Computed values

Calculations on RuFeP$_4$ in P2/m, #10 (+2% (001) biaxial strain, out-of-plane dimension fixed) with r2SCAN+rVV10 yield a calculated band gap of 0.41 eV. With LDA, we obtain for LiH$_3$O$_2$ in C2/m, #12 (+0.75% isotropic strain within the (001) plane) a calculated smallest direct gap of 5.011 eV. Calculations on CdPbCu4O6 (cadmium lead copper oxide) in Pmm2 with SevenNet-0 (machine-learned potential) yield a volume of 13.5 Å³ per atom. Calculations on MnFeCd in Pnma, #62 with N12 yield a calculated band gap of 0.00 eV. Calculations on Pb$_2$HgS$_2$I$_2$ in C2/m, #12 with rev-vdW-DF2 yield a mean electron mass of 0.34 electron masses. Calculations on Ag$_6$GeSO$_8$ in I4$_1$/amd, #141 ([100], [001] shear strain component = +3%) with HSE06 yield a calculated band gap of 0.79 eV. Calculations on TaCr2BC in Pmc21 (on the lattice of TaMo2BC) with PBEsol yield a density of states within about 0.2 eV of the Fermi level of 0.906 states/eV per atom, a spin polarisation near the Fermi level of 2.82 % and a largest spin moment on one atom of 0.246 μB. With r2SCAN, we obtain for Ba$_2$FeTaO$_6$ in P4/mmm, #123 (+1.6% (001) biaxial strain, out-of-plane dimension fixed) (remark: not the ground state) a mean distance to the nearest neighbour of 2.168 Å, a shortest distance from Fe to its first shell of neighbours of 2.044 Å and a longest distance from Fe to its first shell of neighbours of 2.199 Å.